Computed values

Within transition-state theory on PBEsol, a single Cu adatom at an A step (with a square microfacet) of Pd(111) (remark: the same calculation in r2SCAN+rVV10 missed its lab check on barriers) is found to have a single-path hop rate of a step-attached adatom along the step foot at 25 °C of 18000 s⁻¹, a single-path hop rate of a step-attached adatom along the step foot at 100 °C of 890000 s⁻¹, a single-path hop rate of a step-attached adatom along the step foot at 250 °C of 7.5e+07 s⁻¹ and a single-path hop rate of a step-attached adatom along the step foot at 400 °C of 8.7e+08 s⁻¹.
Within DD-RSH-CAM, substitutional Ba on the Al site (Ba_Al) in monoclinic ScAl7N8 in Cm (ordered compound, not a random alloy, Wyckoff site 2a, 4 × N at d_avg = 1.91 Å) (remark: a lower state may be missing; this method missed its lab check on levels) is found to have a luminescence band width at 300 K for capture of an electron by the defect with charge 0 of 0.60 eV.
Within PBEsol (partly with r2SCAN force constants) + T-matrix and Boltzmann transport, Ni on Si's site in 4H-SiC in P63mc (4H polytype, hexagonal (h) Si site, charge -2, 2 unpaired electrons, no free-carrier scattering, 1e20 defects/cm³, 300 K, relaxation-time approximation) (remark: the same calculation in r2SCAN missed its lab check on dopants that give free carriers; the defect's scattering is probably a little low; leaves out scattering by the defect's spin or reorientation; from a small supercell, whose images affect the defect strongly; the force constants are rough; sensitive to a small gap between the defect's levels) is found to have a cut-off frequency below which phonon modes account for 50% of the lattice heat conduction of 8.1 THz and a phonon MFP Λ at κ_cum/κ_L = 50% of 38 nm.
Within rev-vdW-DF2, the band of the rock of CH3 bonded to Sn (the higher in wavenumber of 2 such; 2 modes per cell) at the reacting site after the step O-SnMe3* + H2O → O-SnMe2(OH)* + CH4 (earlier: SnMe4 binds at O-H and loses Me as CH4) on amorphous InGaZnO4 with a surface OH density of 6.9 nm⁻² (cell area 1.2 nm²) (remark: such values missed their lab check in r2SCAN+rVV10; one small patch, and a learned potential made the glass; the product may have lower forms) is found to have an ω_harm (intensity-weighted mean) of 795 1/cm.
A random distribution of Pt on the W sublattice of cubic W in Im-3m (defect-to-lattice-site ratio 3.0:100, frozen ions, orientationally averaged) was studied in LDA + Kubo-Greenwood on PBEsol geometries, where its residual resistivity ρ_0 equals 21.5 μΩ·cm and its residual electrical resistivity normalized by defect concentration equals 7.2 μΩ cm per % of sites.
Within HSE, the Sn–N complex (Sn_Hf–N_i) in monoclinic HfO2 (charge-state-specific ground-state geometry) (remark: not checked against measurements) is found to have a change in defect formation energy at -1.5% volumetric strain under hydrostatic deformation, charge state -3, Fermi level at the VBM of 152 meV, a change in defect formation energy at +1.5% volumetric strain under hydrostatic deformation, charge state -3, Fermi level at the VBM of -91 meV, a formation enthalpy change of the defect in charge state -3 with -2% equibiaxial strain in the (001) plane, Fermi energy at the valence-band edge of 172 meV, a formation enthalpy change of the defect in charge state -3 with +2% equibiaxial strain in the (001) plane, Fermi energy at the valence-band edge of -30 meV, a formation energy relative to the unstrained crystal at -1% strain under [100] uniaxial stress, charge -3, Fermi energy at the valence band edge of 88 meV and a formation energy relative to the unstrained crystal at +1% strain under [100] uniaxial stress, charge -3, Fermi energy at the valence band edge of -74 meV.
V_O near the amorphous-Al2O3/ZnO(11-20) interface (0.8 Å deep in the a-Al2O3 layer measured from interface 2, bonded to 2 Al and 1 Zn) was studied in HSE (remark: one site in one model; one charge is only metastable; includes a wider rearrangement of the stack; not converged with the cell's size; a lower structure may be missing; this method missed its lab check), where its thermodynamic charge transition level ε(+2/+1) referenced to the ZnO valence band maximum equals 3.70 eV, its E_c − E(+2/+1), ZnO equals -1.18 eV, its E(+2/+1) − E_V, with E_V of amorphous Al2O3 equals 4.26 eV, its E_c − E(+2/+1), amorphous Al2O3 equals 1.18 eV, its thermodynamic charge transition level ε(+2/0) referenced to the ZnO valence band maximum equals 2.99 eV and its E_c − E(+2/0), ZnO equals -0.47 eV.
Within r²SCAN, an O atom (bonded to 2 Ga and 2 Zn; to 2 Ga and 1 Zn without the defect; 3.83 Å from the defect) at an O vacancy with one H 2.2 Å away (charge -1; as H on metal; the missing O was bonded to 2 Ga and 1 Zn; the metals nearest to the vacant site are Ga at 1.6 Å, Zn at 1.7 Å, Ga at 2.7 Å, Zn at 3.1 Å and Zn at 3.2 Å) in amorphous In-Ga-Zn-O (In:Ga:Zn = 1:1:2) (remark: not checked against measurements; a learned potential made the glass; metals trap two of the electrons, and in HSE06 such forms are almost never as stable as charge +1; includes a lasting rearrangement of the glass; without the cell's charged background, about 0.2 eV higher per unit of positive charge; with the core hole its sign may differ) is found to have a ΔE_B(O 1s, initial state) with respect to the pristine-film O average of 0.09 eV and an O 1s binding energy shift in the initial-state approximation, relative to the same atom without the defect of 0.26 eV.
As on N's site next to As on N's site in wurtzite GaN in P63mc (charge +1, spin 1/2, about Cs symmetry, nucleus: Ga with 4 N at 1.93 to 1.95 Å, 5.05 Å from the atom with the most spin, mean of 2 alike) was studied in DD-PBE0 on HSE06 geometries (remark: the isotropic part lacks core polarization), where its A_iso(⁶⁹Ga) equals 14.3 MHz and its dipolar hyperfine coupling T(⁶⁹Ga) (A∥ = A_iso + 2T) equals 2.92 MHz.
Within binary-encounter-Bethe (BEB) theory on G0W0 levels//ωB97X-D3(BJ), gaseous TaOBr (name: bromooxotantalum) (remark: not checked against measurements; a ground state's spin is unsure) is found to have a k_ion (Maxwellian electrons, k_BT = 2 eV) of 5.8e-16 m³/s, a k_ion (Maxwellian electrons, k_BT = 3 eV) of 3.8e-15 m³/s, a k_ion (Maxwellian electrons, k_BT = 5 eV) of 2.1e-14 m³/s and a k_ion (Maxwellian electrons, k_BT = 10 eV) of 9.2e-14 m³/s.
Within transition-state theory on HSE06-D3(BJ)//r2SCAN+rVV10, the etch step (*O)3Si(OH) + HCl(g) + H2O(g) → (*O)3SiCl + H2O(g) + H2O(g) (HCl replacing OH, with H2O as the proton's relay) on a-SiO2 with 4.1 OH/nm² (1.45 nm² cell, Si site starting with 1.59, 1.61, 1.64 and 1.65 Å bonds to O) (remark: r2SCAN+rVV10 missed its lab check on barriers; a higher saddle may lie on the way; one patch of a glass that a learned potential made; one site of one small amorphous model; the products lie above the transition state; the saddle covers only a later part of the step; the surface is metastable, as it has a lower form) is found to have a log10 of the surface reaction rate constant in s⁻¹ at 25 °C, from the adsorbed state of -9.3, a log10 of the surface reaction rate constant in s⁻¹ at 250 °C, from the adsorbed state of -0.1 and a log10 of the surface reaction rate constant in s⁻¹ at 600 °C, from the adsorbed state of 4.7.
An ordered monolayer of the phosphonic acid C7H9O3P (R-PO(OH)2 → RPO3H* + ½ H2, R = benzyl) on bare Mo(110) (3.58 molecules per nm², 1 per cell) was studied in optB88-vdW on rev-vdW-DF2 geometries (remark: not checked against measurements; noisy by about 0.05 eV), where its substrate workfunction (WF) before SAM deposition equals 4.84 eV.
Within RPBE + Boltzmann transport, monoclinic CoGe (remark: the same calculation in r2SCAN missed its lab check) is found to have an electron mean free path at 295 K, as ρλ over the phonon-limited resistivity, xx, along a of 5.66 nm, an electron MFP at 295 K from the ρλ product and phonon-limited resistivity (ρλ/ρ), yy, along b of 8.56 nm, a zz component of the electron MFP at 295 K from the ρλ product over the phonon-limited resistivity of 4.45 nm, a current-weighted electron mean free path at 295 K, xx, along a of 6.96 nm, a ⟨λ⟩_yy at 295 K, current-weighted, along the b axis of 9.55 nm and a current-weighted electronic mean free path (zz) at T = 295 K of 5.38 nm.
The etch reaction 1/2 Y2O3(s) + 3 HCl(g) + N2H4(g) → YCl3(N2H4)(g) + 1.5 H2O(g) of bulk crystalline Y2O3 in Ia-3 was studied in RPBE//r2SCAN+rVV10 (remark: only r2SCAN+rVV10 has a lab check's verdict), where its net reaction energy per atom removed equals -0.98 eV.
Within GGA-PBEsol, KNbO3 with the perovskite structure (pseudomorphic (110) layer, equibiaxial strain 0%, crystal symmetry R3m) (remark: not checked against measurements; one mode may be slightly unstable) is found to have a strain-induced energy change ΔE from the zero-stress state of -0.6 meV per formula unit and an average in-plane normal stress (positive in tension) of 0.1 GPa.
Within PBEsol ΔSCF on r2SCAN+rVV10 geometries, a surface Zn atom (bonded to O and 2 F, and to O of the adsorbate; 0.9 Å below the adsorbate-free surface's top heavy atom; one of 2 alike) beside reacted acetylacetone (enol) (split into C5H7O2 (on Zn) and H (on O)) on fluorinated w-ZnO(10-10), 11.9 F nm⁻² (surface coverage 0.75 nm⁻²) (remark: its lab check passed, but had no case like this; the surface is metastable, as it has a lower form; its calibration, in a metal, may not carry over; other products may be lower) is found to have a Zn 2p3/2 binding energy (referenced to the vacuum level of the adsorbate-free surface, calibrated to one measured line) of 1027.65 eV.
Within r2SCAN with a full core hole, an O atom (neighbours Ga at 1.88 Å (which has 5 O), Ga at 1.89 Å (4 O), Ga at 1.95 Å (4 O); 2.91 Å from the defect) at an O vacancy (charge 0; the missing O was bonded to 3 Ga; nearest metals Ga at 2.1 Å, Ga at 2.1 Å, Ga at 2.3 Å, Ga at 3.0 Å and Ga at 3.2 Å) in a-Ga2O3 (smeared by 1 eV, energy axis anchored to the peak position measured for ZnO) (remark: not checked against measurements; a learned potential made the glass) is found to have a maximum cross-section σ_max of the 1st of 2 O K-edge absorption peaks of 1.63 Mb and a σ_peak (O K-edge, 2nd of 2 peaks) of 0.40 Mb.
F diffusion toward the bulk at the Rh(110) surface (1.6 F/nm², most stable site at depth ≤ 2.15 Å → most stable site at 2.15–4.3 Å depth) was studied in RPBE + harmonic transition-state theory on rescaled rev-vdW-DF2 geometries and vibrations (remark: not checked against measurements; a host atom moved far off its site), where its log₁₀[k(200 °C)/s⁻¹] equals -0.9, its log₁₀[k(300 °C)/s⁻¹] equals 1.4 and its log₁₀[k(400 °C)/s⁻¹] equals 3.0.
Cd-substituted GaAlAs2 (P-4m2, 6.25% of Ga atoms replaced, dopant density 6.8×10²⁰ cm⁻³) (non-SOC calculation, ordered alloy host at its undoped r2SCAN lattice constants, periodic neutral impurity array) was studied in r²SCAN (remark: not checked against measurements), where its hole Fermi energy (E_v − E_F) with the acceptors replaced by host atoms and their holes compensated by jellium equals 0.185 eV.
a Ge vacancy near the interface of SiO2 on relaxed Si0.25Ge0.75(001) (4.7 Å into the Si0.25Ge0.75 from interface 2, at a site bonded to 3 Ge + 1 Si) was studied in HSE (remark: one site in one model; includes a wider rearrangement of the stack; not converged with the cell's size; a broken-symmetry spin state; this method missed its lab check), where its defect level above the Si0.25Ge0.75 VBM for a change of charge from -1 to -2 with atoms frozen in the initial-state geometry equals 0.79 eV, its structural relaxation energy after vertical charging, q = -1 to q = -2 equals 0.20 eV, its defect level above the Si0.25Ge0.75 VBM for a change of charge from -2 to -1 with atoms frozen in the initial-state geometry equals 0.44 eV, its structural relaxation energy after vertical charging, q = -2 to q = -1 equals 0.15 eV and its total mass-weighted displacement, -1/-2 equals 5.4 amu^½ Å.
the metathesis reaction InF3 + BCl3 → InClF2 + BCl2F in the gas phase was studied in ωB97X-D3(BJ), where its ΔS of reaction at 1 bar and 298 K equals 16.1 J/(mol K) and its ZPE contribution to the enthalpy of reaction equals 2.4 kJ mol⁻¹.
the reaction Zr(MeCp)* + H* → Zr* + MeCpH* on Al-terminated D023-ZrAl3(110) (MeCpH: 1-methylcyclopentadiene) was studied in RPBE//rev-vdW-DF2 (remark: this method puts whole depositions too far uphill), where its ΔE_rxn (species adsorbed separately) equals 2.33 eV.
Within r²SCAN, layered hexagonal (held flat) ZnO with Mn on 33.3% of the cation sites (stress-free, one quasi-random Zn32Mn16O48 cell) (remark: not checked against measurements; an electronic state is unsure; a structure has almost no gap, so the k-mesh may be too coarse; sensitive to the k-mesh or electronic state) is found to have an energy relative to the wurtzite phase of 82.3 meV per formula unit.
An In atom (bonded to 5 O; to 6 O without the defect; 3.88 Å from the defect) at an O vacancy (charge +2; the missing O was bonded to 1 In, 1 Ga and 1 Zn; nearest metals Ga at 2.1 Å, Zn at 2.1 Å, In at 2.2 Å, Ga at 3.1 Å and Ga at 3.3 Å) in amorphous In-Ga-Zn-O (In:Ga:Zn = 3:2:1) was studied in r²SCAN (remark: not checked against measurements; a learned potential made the glass; without the cell's charged background, about 0.2 eV higher per unit of positive charge; with the core hole its sign may differ), where its ΔE_B(In 1s, initial state) with respect to the pristine-film In average equals 0.47 eV and its In 1s binding energy shift in the initial-state approximation, relative to the same atom without the defect equals 0.44 eV.